DFT results

According to DD-PBE0 on HSE06 geometries, a nearest-neighbor H_i–Sn_Si pair in alpha-quartz silicon(IV) oxide (space group P3221) (charge 0, spin 1/2, about C1 symmetry, nucleus: Si with 4 O at 1.59 to 1.62 Å, 3.3 Å from the atom with the most spin) has a site spin magnetisation (Voronoi-cell integration) of 0.004 electrons.
According to DFT (PBEsol), the band of the scissor of NH2 bonded to Si (2 modes per cell) at the reacting site after the step N-H* + HfCp(NMe2)3 → N-Hf(C5H5)(NMe2)2* + HNMe2 on β-Si3N4(0001) with 6.0 NH2/nm² and 6.0 NH/nm² (A_cell = 1.5 nm²) (remark: not checked against measurements; the product may have lower forms) has a surface-normal component of the infrared intensity per cell of 12 km/mol.
At the DFT (PBEsol) level, diffusion of interstitial aluminum in GaAs (gallium monoarsenide) (path: the lowest for long-range travel, charge +1) (remark: a rival form or path lies close; the same calculation in r2SCAN missed its lab check) shows a migration volume ΔV_m = ∂E_m/∂P of 5.2 Å^3, a biaxial strain sensitivity of the activation energy for migration, (001) plane, tension positive of -25 meV/%, a lowest (signed) strain coefficient of the migration energy among orientations, under uniaxial tension along [110] of -42 meV/% and a highest change in migration barrier per unit tensile strain over all orientations, uniaxial stress along [110] of 18 meV/%.
According to rev-vdW-DF2//r²SCAN+rVV10, the removal of one surface atom as Au(g) on clean Au(100) (A = 1.34 nm² per surface cell) (remark: not checked against measurements; an upper bound) has a minimum removal energy over the sites sampled, any ligands coming from the surface of 3.81 eV.
According to r2SCAN meta-GGA, an O atom (bonded to 1 In, 1 Ga and 2 Zn at 1.83 to 2.63 Å) in amorphous InGaZnO4 (cooled at 3 K/ps) (defect-free, quenched sample 8) (remark: such values missed their lab check; a learned potential made the glass) has a ¹⁷O quadrupole coupling C_Q (eQV_zz/h) of -4.30 MHz and an electric field gradient asymmetry parameter of 0.35.
According to r²SCAN+rVV10, a restructured surface of fluorine-containing amorphous HfO2 following uptake of 6.7 HF per nm² (A = 1.20 nm² per surface cell) (remark: a rebuilt layer, which a real surface needn't reach; one patch of a glass that a learned potential made) has a ⟨q_Bader⟩, added H, CN_O = 1 of 0.65 e and an average H-O distance for added H with 1 bonded O neighbors of 0.980 angstrom.
At the rev-vdW-DF2 level, F adatom on a freestanding 2H-WS2 monolayer (remark: not checked against measurements) shows an E_f(q = 0), F2 gas reference of -0.49 eV.
According to r²SCAN+rVV10, one Mn atom on free-standing monolayer 1T-PtS2 with one S vacancy in the upper face (remark: this method missed its lab check; a lower state that displaces an atom of the sheet isn't counted) has an E_bind at the most favourable binding site, free-atom reference, positive when bound of 4.04 eV, a lowest-energy-site energy with respect to bulk manganese of -0.58 eV and a relative energy of the deepest site (zero: adatom on pristine sheet) of -1.16 eV.
At the HISS + one-dimensional multiphonon theory with HSE06 coupling level, Au on Si's site next to Te on Si's site in diamond cubic Si (space group Fd-3m) (net spin 1 μB at charge 0 and 0 μB at charge -1) (remark: such values missed their lab check badly, and real capture can be far faster) shows a direct multiphonon electron capture cross-section at 300 K, charge state 0 of 1.1e-15 cm².
At the DFT (PBEsol) level, wurtzite AlN co-doped with Be (4.17% of cation sites) and Sn (4.17% of cation sites) (zero external stress, random alloy modelled by one Al44Be2Sn2N48 SQS, no domain walls) (remark: not checked against measurements) shows a piezoelectric coefficient e33 of 1.57 C/m², a piezoelectric coefficient e31 of -0.63 C/m², a piezoelectric coefficient e15 of -0.34 C/m² and a clamped-film piezoelectric coefficient e31,f of -1.10 C/m².
According to r2SCAN meta-GGA, an O atom (neighbours Ga at 1.85 Å (which has 5 O), Ga at 1.86 Å (5 O), Zn at 1.99 Å (4 O); 2.82 Å from the defect) at an O vacancy (charge +1; the missing O was bonded to 2 Ga and 2 Zn; nearest metals Ga at 1.8 Å, Zn at 2.0 Å, Zn at 2.2 Å, Ga at 2.3 Å and Ga at 3.2 Å) in amorphous gallium zinc oxide with an atomic Ga:Zn ratio of 5:1 (remark: not checked against measurements; a learned potential made the glass; this form is never the stable one in HSE06) has a Fermi contact coupling A_iso of ¹⁷O of -93.0 MHz, a ¹⁷O hyperfine coupling A_xx (smallest-magnitude principal value) of -78.0 MHz, an oxygen-17 principal hyperfine parameter A of intermediate magnitude of -79.0 MHz and a ¹⁷O hyperfine coupling A_zz (largest-magnitude principal value) of -121 MHz.
According to RPBE-D3//r²SCAN+rVV10, acetylacetone (enol) adsorbed on hydroxylated α-Al2O3(0001), with 15.3 bridging OH per nm² (not dissociated, surface concentration 0.73E14 cm-2) (remark: not checked against measurements) has an E_ad (negative values indicate attraction to the surface) of -0.82 eV.
According to r²SCAN+SOC + Boltzmann transport, Ni3Sn (space group Pmmn) (in the setting with a < b) (remark: the same calculation in r2SCAN missed its lab check) has a phonon-limited electrical resistivity along a at 673 K of 17.2 μΩ cm, a phonon-limited electrical resistivity along b at 673 K of 23.5 μΩ cm, a phonon-limited electrical resistivity along c at 673 K of 18.7 μΩ cm and an orientationally averaged phonon-limited resistivity at 673 K of 19.5 μΩ cm.
According to rev-vdW-DF2, CH2CC(ads) on CoAl(110) with Al/Co termination has a nearest surface Co distance from adsorbate C of 1.78 angstrom, a nearest surface Al distance from adsorbate C of 2.42 angstrom, a longest carbon-carbon bond length in the adsorbate of 1.36 angstrom and a C–H bond length in the adsorbate of 1.09 angstrom.
According to rev-vdW-DF2//r²SCAN+rVV10, the reaction Ru(EtCp)2 → C14H17Ru* + H* (by C-H scission, and then H2O leaves to the gas; Ru(EtCp)2 = bis(ethylcyclopentadienyl)ruthenium) at a full inhibitor layer of ethanol (bound by EtOH + OH* → C2H5O* + H2O; 5.6 per nm²), less one molecule per cell, on Cu2O(100) with 5.6 bridging OH per nm² (a model of copper's native oxide) (1.43 nm² cell) (remark: not checked against measurements) has a ΔE, separated reactants → adsorbed products of 0.77 eV and an overall reaction energy, separated reactants to separated products of 1.12 eV.
According to r²SCAN+rVV10, the etch reaction 1/2 Ga2O3(s) + 3 HCl(g) + 2 CO(g) → GaCl3(CO)2(g) + 1.5 H2O(g) of bulk crystalline Ga2O3 (space group C2/m) has a ΔE_overall per atom removed of -0.55 eV.
According to r²SCAN-D4//ωB97X-D3(BJ), the gas-phase ion-pair formation e⁻ + AlCl(NCO) → AlCl⁺ + NCO⁻ + e⁻ (remark: not checked against measurements) has a thermochemical threshold E_th(0 K) of 9.02 eV.
According to PBEsol on rescaled r²SCAN geometries, a freestanding 1.86 nm (111) film of Cu (copper) (space group Fm-3m) (9 ML thick) (remark: not checked against measurements) has a per-atom excess energy E_exc vs. bulk (0 K) of 0.123 eV atom⁻¹ and an effective surface energy γ_eff at 0 K (excess energy per nominal area) of 1.61 J m-2.
According to harmonic transition-state theory on RPBE//rev-vdW-DF2, RhCl(PF3)(ads) → Rh(PF3)(ads) + Cl(ads) on the Rh(111) surface has a 200 °C forward rate constant, log10(k/s⁻¹) of 8.3, a 300 °C forward rate constant, log10(k/s⁻¹) of 9.1, a 400 °C forward rate constant, log10(k/s⁻¹) of 9.6 and a log10 of the reverse reaction rate per site in s⁻¹ at unit coverages and 300 °C of 10.2.
According to transition-state theory with Eckart tunneling on r²SCAN-D4//ωB97X-D3(BJ), the gas-phase oxidative addition Ir(EtCp) + CH4 → IrH(EtCp)(CH3) (remark: the same calculation in ωB97M-V missed its lab check on rates; needs a change of spin, so may be far slower; overstated, as the saddle lies below the reactants; may be far slower at low pressure; strong spin-orbit coupling is left out) has a decadic logarithm of the infinite-pressure rate coefficient in cm³ s⁻¹ molecule⁻¹ for the singlet route at 100 °C of -9.2, a decadic logarithm of the infinite-pressure rate coefficient in cm³ s⁻¹ molecule⁻¹ for the singlet route at 200 °C of -9.2, a decadic logarithm of the infinite-pressure rate coefficient in cm³ s⁻¹ molecule⁻¹ for the singlet route at 300 °C of -9.5 and a decadic logarithm of the infinite-pressure rate coefficient in cm³ s⁻¹ molecule⁻¹ for the singlet route at 400 °C of -9.9.
According to r²SCAN+rVV10, F adatom on a bare MgO(100) slab (θ = 0.71 nm⁻²) has an adsorption-induced deformation energy of the surface of 0.76 eV, an interaction energy between the distorted adsorbate and distorted surface of -2.75 eV, a nonlocal vdW term of the adsorption energy of -0.06 eV, a ΔE_ZPE on adsorption of 0.03 eV and a highest harmonic vibrational frequency of the adsorbate of 393 cm⁻¹.
At the r2SCAN meta-GGA level, an O atom (bonded to 3 In and 1 Zn; 3.30 Å from the defect) at an O vacancy (charge 0; the missing O was bonded to 3 In; nearest metals In at 1.5 Å, In at 1.9 Å, In at 2.6 Å, In at 3.0 Å and In at 3.5 Å) in amorphous In-Ga-Zn oxide (In:Ga:Zn = 10:1:1) (remark: not checked against measurements; a learned potential made the glass; with the core hole its sign may differ) shows an O 1s XPS binding energy shift (initial-state approximation) referenced to the mean of all O sites in the defect-free film of 0.69 eV and an O 1s BE shift (initial state only, same atom, defective minus pristine) of 0.01 eV.
According to ωB97M-V/SMD//B3LYP-D4, the third transition state in the aqueous cleavage of the Ge-H bond of GeF3-H by HF (3 further explicit waters, etchant at 1 mol/L, associative path; at this point: Ge-H breaks and H transfer) has a Ge–H(leaving group) Wiberg bond index of 0.27, an intrinsic atomic orbital partial charge on the central germanium atom of 1.83 e and a leaving H atom charge (IAO) of -0.12 e.
At the ωB97M-V//ωB97X-D3(BJ) level, the gas-phase dissociation C5Me5H → C5Me5 + H (parent molecule: pentamethylcyclopentadiene) (remark: not checked against measurements) shows a 0 K bond dissociation energy of 3.29 eV.
According to r²SCAN+rVV10, a near-interface Ge dangling bond with three Ge back-bonds at SiO2/Ge(001) (1.1 Å into the Ge from interface 2, total charge 0, reaction: Ge• + H2 → Ge-H + H) (remark: one path at one site in one model; the end was held apart, and is no minimum; a doubtful saddle; no saddle lies above both ends; not checked against measurements) has a reverse activation energy of 0.00 eV.
At the scalar-relativistic r²SCAN level, an isolated pair of neutral Ge and Rh atoms (lowest electronic state found, classical scattering by the repulsive part of the potential, Ge striking Rh at rest, by laboratory energy) (remark: not checked against measurements) shows a S_n(E = 171 eV) of 356 eV Å², a S_n(E = 512 eV) of 690 eV Å², a S_n(E = 1706 eV) of 1250 eV Å² and a S_n(E = 5117 eV) of 2010 eV Å².
At the r2SCAN meta-GGA level, an O atom (bonded to 1 Ga and 3 Zn; 3.84 Å from the defect) at interstitial H (charge -1; as a hydroxyl; nearest metals Zn at 2.4 Å, Zn at 2.4 Å, Zn at 2.4 Å, Ga at 2.9 Å and Zn at 2.9 Å) in amorphous Ga-Zn oxide (Ga:Zn = 1:5) (remark: not checked against measurements; a learned potential made the glass; metals trap two of the electrons, and in HSE06 such forms are almost never as stable as charge +1; without the cell's charged background, about 0.2 eV higher per unit of positive charge; with the core hole its sign may differ) shows an O 1s XPS binding energy shift (initial-state approximation) referenced to the mean of all O sites in the defect-free film of 0.34 eV and an O 1s BE shift (initial state only, same atom, defective minus pristine) of 0.10 eV.
According to transition-state theory on r²SCAN+rVV10, the reaction HfCp(NMe2)3 → C11H22HfN3* + H* (by C-H scission; HfCp(NMe2)3 = (cyclopentadienyl)tris(dimethylamido)hafnium) at a full inhibitor layer of benzotriazole (bound by benzotriazole → C6H5N3*; 1.9 per nm²), less one molecule per cell, on clean Ru(0001) (supercell area 1.57 nm², p_gas = 10 Pa) (remark: not checked against measurements; a spectator ligand has slipped on or left its metal; assumes that the H is carried off; with estimated vibrations) has a lg(r_net / s⁻¹) per site, competing pathways excluded, T = 150 °C of 4.1, a lg(r_net / s⁻¹) per site, competing pathways excluded, T = 250 °C of 4.1 and a lg(r_net / s⁻¹) per site, competing pathways excluded, T = 350 °C of 3.9.
According to harmonic transition-state theory on optB88-vdW//rev-vdW-DF2, the reaction SiH2F2* → SiH2F* + F* on Ir(211) (remark: the same calculation in rev-vdW-DF2 missed its lab check on barriers; it probably has a faster way to split) has a 200 °C forward rate constant, log10(k/s⁻¹) of 4.5, a 300 °C forward rate constant, log10(k/s⁻¹) of 5.7, a 400 °C forward rate constant, log10(k/s⁻¹) of 6.6 and a log₁₀ of the surface reaction probability per collision from the gas phase at 300 °C of -6.3.
At the RPBE level, the Σ35 (513)[11-2] symmetric tilt grain boundary in rock-salt HfN (remark: not checked against measurements) shows a γ_GB of 1.712 J m-2.
According to ωB97M-V//ωB97X-D3(BJ), the gas-phase dissociation SiF2(OSiMe3)⁺ (rearranged) → SiF2⁺ + OSiMe3 (remark: not checked against measurements) has a D(0 K) of 8.49 eV.
According to CCSD(T)//ωB97X-D3(BJ), the electron-induced loss of a singly charged iodine cation from gas-phase POI leaving neutral PO and 2 free electrons (remark: not checked against measurements) has a thermochemical threshold E_th(0 K) of 12.50 eV.